Relaxed structures from a DFT study of the reaction GaEt3 → GaEt2* + Et* (dissociative adsorption) on bare monoclinic HfO2(-111)

They can include metastable forms and reference structures, such as a clean host or a free molecule. Learned potentials proposed many of the starting structures, and made any amorphous part.

A slab (C6GaH15Hf36O72), relaxed in r2SCAN+rVV10 with the first 36 atoms held:
130
Lattice="11.8704 0 0 -4.9449 11.0328 0 0 0 27.5" pbc="T T F"
O 7.924 3.174 6
O 2.319 6.852 6
O -3.286 10.529 6
O 10.59 0.416 6.448
O 4.985 4.093 6.448
O -0.62 7.771 6.448
O 4.385 0.5 6.553
O -1.22 4.177 6.553
O 5.045 7.855 6.553
O 8.164 0.628 6.949
Hf 9.442 2.306 6.904
O 2.559 4.306 6.949
Hf 3.837 5.984 6.904
O -3.046 7.983 6.949
Hf -1.768 9.662 6.904
O 1.771 1.988 7.136
O 8.036 5.665 7.136
O 2.431 9.343 7.136
Hf 3.79 2.556 7.16
Hf -1.815 6.234 7.16
Hf 4.451 9.911 7.16
Hf 6.25 0.095 7.445
Hf 0.579 0.316 7.425
Hf 0.645 3.773 7.445
Hf 6.844 3.994 7.425
Hf 6.91 7.45 7.445
Hf 1.239 7.671 7.425
O 5.826 2.098 7.943
O 0.221 5.776 7.943
O 6.486 9.454 7.943
O -0.571 2.208 8.154
O 5.695 5.886 8.154
O 0.09 9.564 8.154
O 8.513 3.06 8.492
O 2.908 6.738 8.492
O -2.697 10.416 8.492
O 3.732 2.878 9.131
O -1.873 6.566 9.128
O 4.408 10.253 9.125
O 6.629 0.187 9.5
O 1.036 3.858 9.498
O 7.298 7.539 9.5
O 0.229 0.259 9.74
O 6.488 3.939 9.726
O 0.882 7.618 9.737
Hf 5.485 2.023 10.03
Hf -0.121 5.705 10.029
Hf 6.152 9.379 10.038
O 4.217 0.425 10.245
O -1.391 4.106 10.184
O 4.881 7.78 10.191
Hf -0.279 2.241 10.272
Hf 5.98 5.915 10.276
Hf 0.357 9.603 10.308
Hf 8.542 3.542 10.496
Hf 2.941 7.204 10.476
Hf -2.672 10.878 10.521
O 9.653 1.673 10.58
O 4.035 5.347 10.566
O -1.585 9.022 10.557
Hf 8.382 0.092 10.719
Hf 2.766 3.754 10.741
Hf -2.846 7.433 10.743
O 8.018 5.508 11.035
O 2.44 9.195 10.99
O 1.77 1.826 11.052
O 7.221 1.923 11.272
O 1.622 5.61 11.275
O -3.989 9.28 11.302
O 4.527 2.9 11.635
O -1.104 6.552 11.63
O 5.157 10.215 11.64
O -0.244 2.753 12.267
O 5.985 6.368 12.296
O 0.377 9.941 12.333
O 8.822 3.569 12.612
O 3.235 7.291 12.617
O -2.375 10.918 12.699
O 2.424 3.697 12.813
O -3.23 7.334 12.815
O 3.091 11.025 12.798
Hf 2.056 9.087 13.163
Hf 1.41 1.782 13.329
Hf 7.598 1.991 13.319
Hf 7.694 5.441 13.331
Hf 2.004 5.685 13.329
Hf -3.597 9.342 13.366
O 0.183 0.118 13.535
Hf 4.472 3.242 13.6
O 6.492 3.782 13.628
Hf -1.143 6.893 13.598
O 0.884 7.457 13.618
Hf 5.122 10.601 13.608
O 5.703 1.467 13.888
Hf -1.182 3.474 13.862
O 0.117 5.135 13.856
Hf 5.099 7.118 13.903
O 6.309 8.835 13.858
O -1.694 8.835 14.11
Hf -0.59 10.883 14.074
O 9.475 1.602 14.185
O 3.872 5.285 14.216
O 3.266 1.754 14.28
O -2.331 5.346 14.318
O 3.848 9.085 14.446
O 0.312 2.567 14.768
O 6.614 6.26 14.78
O 1.24 9.968 14.802
H -3.291 9.809 15.834
H 1.967 7.104 16.028
H 1.648 0.548 16.051
Ga 2.609 9.553 16.065
H 5.519 10.858 16.054
C -1.302 10.668 16.206
H 8.18 0.991 16.377
C -2.819 10.653 16.383
H 4.536 7.217 16.562
H -0.872 9.758 16.64
H 4.05 0.484 16.778
C 2.405 7.739 16.81
C 8.43 0.069 16.909
C 5.003 10.952 17.023
C 3.728 7.156 17.306
H -3.15 10.489 17.416
H 10.42 0.785 17.494
H 3.65 6.101 17.58
H 1.67 7.741 17.62
H 5.286 10.062 17.59
H 8.006 0.176 17.913
H 4.098 7.699 18.179
